1. C6H6* to CHCHCHCHCHCH* step on Ir(100): optB88-vdW//rev-vdW-DF2 (remark: not checked against measurements) reaction energy (each species adsorbed separately) 0.31 eV
2. dissociation of SiH3CH3* into SiH2CH3* and H* on the Si-terminated Mo3Si(110) surface precovered with 8.9 Si atoms/nm², periodic surface cell of 1.35 square nanometres: rev-vdW-DF2 (remark: not checked against measurements) reaction energy (each species adsorbed separately) -0.88 eV
3. elementary step N2H4* + Cl* ⟶ NH2NH* + HCl* on Cl-precovered Mo(110) at 5.3 Cl per nm², periodic surface cell of 1.12 square nanometres: optB88-vdW//rev-vdW-DF2 (remark: not checked against measurements; the layer rearranges into a higher form than its reference, and a lower one may exist; an adsorbed state may be short-lived) reaction energy (each species adsorbed separately) 0.97 eV
4. the reaction SiH2Cl2* → SiH2Cl* + Cl* on Si-terminated NbSi2(10-12) precovered with 7.8 CH3 per nm², 1.53 nm² cell: RPBE//rev-vdW-DF2 (remark: not checked against measurements; the surface itself rearranges; it may split as it lands; the layer rearranges into a higher form than its reference, and a lower one may exist; may include a further rebuilding of the surface) reaction energy (each species adsorbed separately) 0.64 eV
5. 2×1-reconstructed Si(100) with each dimer atom terminated by one H, reaction Si-H* + MnCp2 → Si-Mn(C5H5)* + CpH (ligand exchange on a hydrogen-ended surface), 1.18 nm² simulation cell: r2SCAN+rVV10 (remark: not checked against measurements; the path was followed in a higher electronic state) reaction energy (from the separated reactants to the adsorbed products, before desorption) -0.69 eV, desorption energy of the gaseous product 0.90 eV
6. reaction Co(CH3CH(CH3)NC(CH2)NCH(CH3)CH3)(iPr-amd)* → Co(iPr-amd)* + CH3CH(CH3)NC(CH2)NCH(CH3)CH3* on Co/Si-terminated CoSi2(110), iPr-amd: N,N'-diisopropylacetamidinate: optB88-vdW//rev-vdW-DF2 (remark: this method puts whole depositions too far uphill) reaction energy (each species adsorbed separately) -2.30 eV
7. amorphous SiOCN with 11% H (modelled as Si40O40N18C10H14), reaction Si-N + CH3OH → Si-OCH3 + H-N of one molecule with one Si-N bond, at one 1.78 Å bond picked as typical, with the attacked Si bonded to 1 O, 2 N and 1 C, and the leaving N to 3 Si at angles of 109° and 126° to the bond: r2SCAN on r2SCAN+rVV10 geometries (remark: the same calculation in r2SCAN+rVV10 missed its lab check on reaction energies; the glass is a bond-switching model; the attacked bond doesn't fully break) reaction energy (from the free gas and the empty glass, negative if favourable) 1.94 eV
8. bond-breaking step that turns adsorbed SiFI2 into adsorbed SiI2 plus fluorine adatom on Si/Ti-terminated Ti5Si3(0001): RPBE//rev-vdW-DF2 (remark: not checked against measurements; the program warned about an electronic state) reaction energy (each species adsorbed separately) -1.04 eV
9. non-crystalline In2O3, reaction In-O + NH3 → In-NH2 + H-O of one molecule with one In-O bond, attack at the In of one InO6 unit, on a typical 2.24 Å bond whose leaving O is shared by 4 In at 99°, 100° and 103° to it: r2SCAN on r2SCAN+rVV10 geometries (remark: the same calculation in r2SCAN+rVV10 missed its lab check on reaction energies; a learned potential made the glass; other bonds change too; the search is unsure in glasses with a metal; the attacked bond doesn't fully break; includes a lasting rearrangement of the glass) reaction energy (from the free gas and the empty glass, negative if favourable) 2.04 eV
10. bare (10-10) surface of GaN, etch step CF3I(g) → CF3 (on 1 Ga) + I (on 1 Ga), where the CF3 is held only through its F, with no bond from its C to the surface (CF3I breaking its C-I bond), lateral cell size: 0.99 nm²: rev-vdW-DF2//r2SCAN+rVV10 (remark: not checked against measurements; a far lower form of the product probably exists) reaction energy (from the separated reactants to the product) 0.58 eV
11. monoclinic-phase HfO2(-111) with no adsorbates, reaction SiMe3Cl → SiMe3* + Cl* (dissociative adsorption), 1.31 nm² simulation cell: RPBE//r2SCAN+rVV10 (remark: not checked against measurements; the product has a lower form) reaction energy (from the separated reactants to the product) -0.59 eV
12. SiH2Cl2* → SiH2Cl* + Cl* on Ni/Si-terminated NiSi(111) with 1.3 iPr-amd per nm², 1.54 nm² cell, iPr-amd: N,N'-diisopropylacetamidinate: rev-vdW-DF2 (remark: not checked against measurements) reaction energy (each species adsorbed separately) -1.16 eV
13. reaction ZrCp2Cl2* + AlCl2* → ZrCp2Cl* + AlCl3* on Al-terminated D023-ZrAl3(110): rev-vdW-DF2 (remark: this method puts whole depositions too far uphill) reaction energy (each species adsorbed separately) -0.52 eV
14. the reaction CH3I* → CH3* + I* on Mo/Si-terminated tetragonal MoSi2(110): optB88-vdW//rev-vdW-DF2 (remark: not checked against measurements) reaction energy (each species adsorbed separately) -0.99 eV
15. bond-breaking step that turns adsorbed C2H4 into adsorbed CH2CH plus hydrogen adatom on Al/Ru-terminated RuAl(110): RPBE//rev-vdW-DF2 (remark: not checked against measurements) reaction energy (each species adsorbed separately) -0.13 eV
16. dissociation of adsorbed cyclo[CH2CH2CHCHCH] into adsorbed cyclopentadiene and H on the Al-terminated (100) surface of NiAl: r2SCAN+rVV10//rev-vdW-DF2 (remark: not checked against measurements) reaction energy (each species adsorbed separately) -0.35 eV